beta-B2O3, temperature: 300, mass of: B, mass: 27.0 by Boltzmann equation in the hybrid HSE06, with B's mass set to 27 => coherence fraction κC/κL at 300 K (HSE06 phonon BTE, one element's mass changed) 0.43 %, 4ph share of the total scattering rate of heat-carrying phonons at 300 K (HSE06 phonon BTE, mass substitution on one element) 1.9 %, 50% heat accumulation mean free path Λ50 at 300 K from the Boltzmann transport equation (HSE06, mass substitution on one element) 198.3 nm, a-axis lattice thermal conductivity at 300 K (BTE, HSE06, atomic mass of one element modified) 96.73 W m⁻¹ K⁻¹, lattice thermal conductivity along the b axis at 300 K from the Boltzmann transport equation in HSE06 with the atomic mass of one element changed 80.35 W m⁻¹ K⁻¹, lattice thermal conductivity along the c axis at 300 K (BTE, HSE06) with the atomic mass of one element altered 89.41 W m⁻¹ K⁻¹
roquesite (CuInS2), temperature: 300, mass of: In, mass: 63.5 by Boltzmann equation in the hybrid HSE06, with In's mass set to 63.5 => coherence fraction κC/κL at 300 K (HSE06 phonon BTE, one element's mass changed) 2.22 %, 4ph share of the total scattering rate of heat-carrying phonons at 300 K (HSE06 phonon BTE, mass substitution on one element) 18.2 %, 50% heat accumulation mean free path Λ50 at 300 K from the Boltzmann transport equation (HSE06, mass substitution on one element) 182.3 nm, a-axis lattice thermal conductivity at 300 K (BTE, HSE06, atomic mass of one element modified) 7.03 W m⁻¹ K⁻¹, lattice thermal conductivity along the b axis at 300 K from the Boltzmann transport equation in HSE06 with the atomic mass of one element changed 7.03 W m⁻¹ K⁻¹, lattice thermal conductivity along the c axis at 300 K (BTE, HSE06) with the atomic mass of one element altered 7.53 W m⁻¹ K⁻¹
calcite-type AlBO3, temperature: 300, grain: 20, mass of: B, mass: 27.0 by Boltzmann equation in the hybrid HSE06, with B's mass set to 27 => coherence fraction κC/κL at 300 K (HSE06 phonon BTE, one element's mass changed) 1.29 %, 4ph share of the total scattering rate of heat-carrying phonons at 300 K (HSE06 phonon BTE, mass substitution on one element) 2.4 %, 50% heat accumulation mean free path Λ50 at 300 K from the Boltzmann transport equation (HSE06, mass substitution on one element) 33.2 nm, a-axis lattice thermal conductivity at 300 K (BTE, HSE06, atomic mass of one element modified) 37.44 W m⁻¹ K⁻¹, lattice thermal conductivity along the b axis at 300 K from the Boltzmann transport equation in HSE06 with the atomic mass of one element changed 37.44 W m⁻¹ K⁻¹, lattice thermal conductivity along the c axis at 300 K (BTE, HSE06) with the atomic mass of one element altered 34.52 W m⁻¹ K⁻¹
CuBe2AlTe4 (space group I-4), temperature: 300, mass of: Te, mass: 79.0 by Boltzmann equation in the hybrid HSE06, with Te's mass set to 79 => coherence fraction κC/κL at 300 K (HSE06 phonon BTE, one element's mass changed) 0.49 %, 4ph share of the total scattering rate of heat-carrying phonons at 300 K (HSE06 phonon BTE, mass substitution on one element) 9.5 %, 50% heat accumulation mean free path Λ50 at 300 K from the Boltzmann transport equation (HSE06, mass substitution on one element) 237.8 nm, a-axis lattice thermal conductivity at 300 K (BTE, HSE06, atomic mass of one element modified) 15.38 W m⁻¹ K⁻¹, lattice thermal conductivity along the b axis at 300 K from the Boltzmann transport equation in HSE06 with the atomic mass of one element changed 15.38 W m⁻¹ K⁻¹, lattice thermal conductivity along the c axis at 300 K (BTE, HSE06) with the atomic mass of one element altered 14.34 W m⁻¹ K⁻¹
chalcopyrite ZnGeN2, temperature: 300, mass of: Zn, mass: 40.0 by Boltzmann equation in the hybrid HSE06, with Zn's mass set to 40 => coherence fraction κC/κL at 300 K (HSE06 phonon BTE, one element's mass changed) 0.64 %, 4ph share of the total scattering rate of heat-carrying phonons at 300 K (HSE06 phonon BTE, mass substitution on one element) 3.0 %, 50% heat accumulation mean free path Λ50 at 300 K from the Boltzmann transport equation (HSE06, mass substitution on one element) 326.0 nm, a-axis lattice thermal conductivity at 300 K (BTE, HSE06, atomic mass of one element modified) 74.08 W m⁻¹ K⁻¹, lattice thermal conductivity along the b axis at 300 K from the Boltzmann transport equation in HSE06 with the atomic mass of one element changed 74.08 W m⁻¹ K⁻¹, lattice thermal conductivity along the c axis at 300 K (BTE, HSE06) with the atomic mass of one element altered 88.78 W m⁻¹ K⁻¹
Co2O3 (space group Pbcn), temperature: 300, mass of: Co, mass: 102.9 by Boltzmann equation in the hybrid HSE06, with Co's mass set to 102.9 => coherence fraction κC/κL at 300 K (HSE06 phonon BTE, one element's mass changed) 0.46 %, 4ph share of the total scattering rate of heat-carrying phonons at 300 K (HSE06 phonon BTE, mass substitution on one element) 1.4 %, 50% heat accumulation mean free path Λ50 at 300 K from the Boltzmann transport equation (HSE06, mass substitution on one element) 122.7 nm, a-axis lattice thermal conductivity at 300 K (BTE, HSE06, atomic mass of one element modified) 48.99 W m⁻¹ K⁻¹, lattice thermal conductivity along the b axis at 300 K from the Boltzmann transport equation in HSE06 with the atomic mass of one element changed 66.99 W m⁻¹ K⁻¹, lattice thermal conductivity along the c axis at 300 K (BTE, HSE06) with the atomic mass of one element altered 67.10 W m⁻¹ K⁻¹